Simulation summary

Within RPBE//rev-vdW-DF2, the reaction CH2C(O)CHCC(C)CC* + O* → CHC(O)CHCC(C)CC* + OH* on the Ru(10-11) surface (remark: not checked against measurements) is found to have a reaction energy for separately adsorbed reactants and products of 0.56 eV.

The reaction BuNH2 → C4H10N* + H* (by N-H scission; BuNH2 = butylamine) on clean Mo(110) surface (1.12 nm² cell) was studied in RPBE//r²SCAN+rVV10 (remark: not checked against measurements), where its ΔE_rxn (separated reactants → adsorbed products) equals -0.94 eV.

the Langmuir–Hinshelwood step cyclo[CCHCH(O)CHCHCH](a) + O(a) → cyclo[CCCH(O)CHCHCH](a) + OH(a) over Ir(211) was studied in rev-vdW-DF2 (remark: not checked against measurements), where its reaction energy for separately adsorbed reactants and products equals -0.10 eV.

Within optB88-vdW//r²SCAN+rVV10, the reaction HfCl4 → HfCl3* + Cl* at a full inhibitor layer of thiophene (bound by thiophene → C4H4S*; 2.7 per nm²) on bare W(110) (1.48 nm² cell) (remark: not checked against measurements) is found to have a ΔE_rxn (separated reactants → adsorbed products) of -0.49 eV.

Within r²SCAN+rVV10, the reaction [C4H9S]* + MoO2Cl2 → Cl* + [C4H9S]MoO2Cl at a full inhibitor layer of butanethiol (bound by BuSH + OH* → C4H9S* + H2O; 5.2 per nm²), less one molecule per cell, on non-crystalline InGaZnO4 with 6.9 surface OH groups per square nanometer (1.16 nm² cell) (remark: not checked against measurements; one patch of a glass that a learned potential made; the slab has a lower form) is found to have a ΔE_rxn (separated reactants → adsorbed products) of -0.76 eV.

The etch step F(g) → F (on its neighbour Si), with the surface's Si-Si parted (the first reaction of F• near the Si-Si back bond of (*Si)2SiF2; once the site has reacted with 1 F2) on Si(100)-(2×1), with one F on each dimer atom (1.18 nm² cell) was studied in HSE06-D3(BJ)//r²SCAN+rVV10 with a CCSD(T) cluster correction (remark: not checked against measurements), where its ΔE_rxn (separated reactants → product) equals -2.89 eV.

Within ωB97M-V//r²SCAN+rVV10, the reaction OH* + H2 → H* + H2O on amorphous MoO3 with 4.1 OH per nm² (a model of molybdenum's native oxide) (1.46 nm² cell) (remark: not checked against measurements; one patch of a glass that a learned potential made; other bonds change too) is found to have an overall reaction energy, separated reactants to separated products of 2.00 eV and a gaseous product desorption energy of 0.88 eV.

the surface reaction BF(ads) → B(ads) + F(ads) on Rh(111) was studied in r²SCAN+rVV10//rev-vdW-DF2 (remark: not checked against measurements; the slab's lower magnetic state isn't used), where its reaction energy for separately adsorbed reactants and products equals 1.85 eV.

Within rev-vdW-DF2//r²SCAN+rVV10, the reaction N-H* + MoO2Cl2 → N-MoO2Cl* + HCl at a full inhibitor layer of benzotriazole (bound by benzotriazole + NH2* → C6H4N3* + NH3; 3.4 per nm²) on NH2/NH-terminated amorphous Si3N4 (4.3 NH2/nm², 4.3 NH/nm²) (1.16 nm² cell) (remark: not checked against measurements; its edge-sharing tetrahedra may be unusually reactive; one patch of a glass that a learned potential made; other bonds change too; the by-product is still bonded; the slab has a lower form) is found to have an energy of the byproduct-bound intermediate relative to the separated reactants of -0.07 eV.

The reaction Si-O + NH3 → Si-NH2 + H-O of one molecule with one Si-O bond in amorphous SiO2 of ordinary density, built by bond switching (at one 1.64 Å bond picked for a low product, with the attacked Si bonded to 4 O, and the leaving O to 2 Si at an angle of 143° to the bond) was studied in rev-vdW-DF2 on r²SCAN+rVV10 geometries (remark: the same calculation in r2SCAN+rVV10 missed its lab check on reaction energies; the glass is a bond-switching model), where its E(product) − E(empty glass) − E(free molecule) equals -0.25 eV.

Within rev-vdW-DF2//r²SCAN+rVV10, the reaction Hf(NEtMe)4 → Hf(NEtMe)3* + NEtMe* (with further changes of bonds; Hf(NEtMe)4 = tetrakis(ethylmethylamido)hafnium) on Cu2O(100) surface bearing 5.6 bridging OH groups per nm², representing the native oxide of copper (1.43 nm² cell) (remark: not checked against measurements; other bonds change too) is found to have a reaction energy from the separated reactants to the adsorbed products, with the surface annealed of -2.03 eV.

Within rev-vdW-DF2, the surface reaction Mo(NH)Br3(ads) → MoNBr3(ads) + H(ads) on the Mo/N-terminated (001) plane of β-Mo2N (remark: this method puts whole depositions too far uphill; the program warned about an electronic state) is found to have a reaction energy for separately adsorbed reactants and products of -0.14 eV.

Within optB88-vdW//rev-vdW-DF2, the elementary step CH3CHCHC* → CH2CHCHC* + H* on the Ru/Si-terminated (110) surface of RuSi in the CsCl structure type (remark: not checked against measurements) is found to have a reaction energy for separately adsorbed reactants and products of 0.45 eV.

Within rev-vdW-DF2, SiI3N(CH3)2* dissociation to N(CH3)2* + SiI3* on Si-terminated TiSi2 (C54) (111) (remark: not checked against measurements) is found to have a reaction energy for separately adsorbed reactants and products of -0.89 eV.